First-principles data

* Pt adsorbed on free-standing monolayer 1T-HfS2: dielectric-dependent range-separated hybrid r2SCAN most stable charge with Fermi level in mid gap 0.00 e, highest stable charge 2 e, lowest stable charge -1 e
* Nb_Mo point defect in suspended monolayer 2H-MoSe2: r2SCAN+rVV10 most stable charge with Fermi level in mid gap -1 e
* an adatom of Ru on free-standing monolayer 2H-WS2: r2SCAN+rVV10 most stable charge with Fermi level in mid gap 0.00 e
* Mo_Hf point defect in suspended monolayer 1T-HfSe2: HSE06 most stable charge with Fermi level in mid gap -1 e, highest stable charge 0.00 e, lowest stable charge -1 e
* interstitial Ti inside the layer in free-standing monolayer 2H-WSe2: r2SCAN+rVV10 most stable charge with Fermi level in mid gap 0.00 e
* F adatom (on Se face) on free-standing Janus 2H-MoSSe monolayer: rev-vdW-DF2 most stable charge with Fermi level in mid gap -1 e
* S adsorbed on free-standing monolayer 1T-SnS2: HSE06 most stable charge with Fermi level in mid gap 0.00 e, highest stable charge 2 e, lowest stable charge 0.00 e
* Ga_Mo point defect in suspended monolayer 2H-MoS2: dielectric-dependent range-separated hybrid r2SCAN most stable charge with Fermi level in mid gap 0.00 e, highest stable charge 1 e, lowest stable charge -2 e
* Cl-adatom defect on free-standing monolayer PdSe2 in the pentagonal phase: dielectric-dependent range-separated hybrid r2SCAN most stable charge with Fermi level in mid gap 0.00 e, highest stable charge 1 e, lowest stable charge -1 e
* Se adsorbed on free-standing monolayer 1T-ZrSe2: r2SCAN+rVV10 most stable charge with Fermi level in mid gap 0.00 e
* isolated hydrogen adatom on an unsupported 2H-WTe2 monolayer: HSE06 most stable charge with Fermi level in mid gap 1 e, highest stable charge 1 e, lowest stable charge -1 e
* F on S's site in free-standing monolayer 1T-ZrS2: r2SCAN+rVV10 most stable charge with Fermi level in mid gap 1 e
* interstitial H inside the layer in free-standing monolayer 2H-MoTe2: rev-vdW-DF2 most stable charge with Fermi level in mid gap 1 e
* Cu on In's site in free-standing monolayer InSe: HSE06 (remark: a charge is only barely stable) most stable charge with Fermi level in mid gap 0.00 e, highest stable charge 1 e, lowest stable charge -1 e
* Sn at the Se site of monolayer SnSe in its puckered, phosphorene-type phase (free-standing): r2SCAN+rVV10 most stable charge with Fermi level in mid gap 0.00 e
* In at the Sn site of monolayer SnS in its puckered, phosphorene-type phase (free-standing): rev-vdW-DF2 most stable charge with Fermi level in mid gap -1 e
* F adsorbed on free-standing monolayer 1T-PtS2: r2SCAN+rVV10 most stable charge with Fermi level in mid gap 0.00 e
* Li adatom on free-standing monolayer h-BN: HSE06 (remark: a further charge may be stable) most stable charge with Fermi level in mid gap 1 e, highest stable charge 1 e, lowest stable charge 0.00 e
* Zr substituting for Cl in an isolated β-ZrNCl monolayer: HSE06 (remark: a further charge may be stable) most stable charge with Fermi level in mid gap 2 e, highest stable charge 2 e, lowest stable charge 0.00 e
* Cl on Sb's site in free-standing monolayer antimonene (buckled honeycomb): dielectric-dependent range-separated hybrid r2SCAN (remark: a charge is only barely stable) most stable charge with Fermi level in mid gap 0.00 e, highest stable charge 1 e, lowest stable charge -1 e
* an adatom of Sn on free-standing monolayer GaS: HSE06 most stable charge with Fermi level in mid gap 1 e, highest stable charge 2 e, lowest stable charge -1 e
* Ti_S(inner) in freestanding 1L TiS3: dielectric-dependent range-separated hybrid r2SCAN most stable charge with Fermi level in mid gap 1 e, highest stable charge 2 e, lowest stable charge 0.00 e
* Rh_Pd point defect in a free-standing Cairo-pentagonal PdS2 monolayer: HSE06 most stable charge with Fermi level in mid gap 0.00 e, highest stable charge 0.00 e, lowest stable charge -1 e